Simulation summary

| Formula | Symmetry | Method | Remark | Result |
|---|---|---|---|---|
| 4H-SiC–a-Sr<sub>2</sub>Y<sub>2</sub>O<sub>5</sub> interface | - | dielectric-dependent PBE0 | a learned potential made the glass | theoretical insulator gap 5.11 eV |
| Hf(10-10) on a c-BN(100) substrate, fit 2 | - | r2SCAN+rVV10 | - | shortest distance across 1.95 Å |
| BaAg<sub>5</sub>(11-21) on a HfB<sub>12</sub>(100) substrate | - | r2SCAN+rVV10 | - | work of separation 1.99 J/m²; shortest distance across 2.29 Å; contact potential -1.44 eV |
| cubic TiC | - | DFT (r2SCAN) | - | net moment 0.00 μB/atom |
| Na<sub>2</sub>S(110) on a BeSe(110) substrate | - | r2SCAN+rVV10 | - | work of separation 0.584 J/m²; shortest distance across 1.94 Å; interface dipole -1.90 eV |
| Nb<sub>2</sub>B<sub>3</sub>(010) on a ZnF<sub>2</sub>(110) substrate | - | r2SCAN+rVV10 | this method failed a lab check: work of separation | work of separation 1.61 J/m² |
| Cu<sub>2</sub>WS<sub>4</sub>(001) covered by LiF(100) | - | r2SCAN+rVV10 with HSE06 band edges | - | valence offset (film less substrate) -3.05 eV; conduction offset (film less substrate) 6.49 eV |
| ZnGeN<sub>2</sub>(010) covered by MgAl<sub>2</sub>O<sub>4</sub>(111) | - | r2SCAN+rVV10 with HSE06 band edges | - | valence offset (film less substrate) -1.25 eV; conduction offset (film less substrate) 2.75 eV |
| α-NaFeO2-type SrHfN2 | R-3m | DFT (r2SCAN) | - | energy of formation -1.61 eV/atom |
| ZnSe(110) on an orthorhombic CsPbBr<sub>3</sub>(010) substrate | - | r2SCAN+rVV10 | - | work of separation 0.412 J/m²; shortest distance across 2.55 Å; interface dipole 0.228 eV |
| PtCoO<sub>2</sub>(0001) on a Bi<sub>2</sub>GeTe<sub>4</sub>(0001) substrate | - | r2SCAN+rVV10 | this method failed a lab check: work of separation | work of separation 2.51 J/m² |
| Mg<sub>3</sub>Ca gate electrode on a-HfSiO<sub>4</sub> | - | DFT (r2SCAN) | a learned potential made the glass; this method failed a lab check: effective work function on HfO₂ | effective work function 3.63 eV |
| hexagonal CdS(10-10) on a Te<sub>2</sub>O<sub>5</sub>(100) substrate | - | r2SCAN+rVV10 | - | work of separation 0.774 J/m²; shortest distance across 1.67 Å; interface dipole -1.54 eV |
| Ag(100) on a Cu<sub>2</sub>ZnSiTe<sub>4</sub>(001) substrate | - | r2SCAN+rVV10 | - | shortest distance across 2.65 Å; interface dipole 0.0592 eV |
| monoclinic Zr<sub>12</sub>O<sub>13</sub> | #5 | DFT (r2SCAN) | - | bulk modulus 211 GPa |
| WS<sub>2</sub>(0001) covered by CaO<sub>2</sub>H<sub>2</sub>(0001) | - | r2SCAN+rVV10 with HSE06 band edges | - | valence offset (film less substrate) -0.565 eV; conduction offset (film less substrate) 4.07 eV |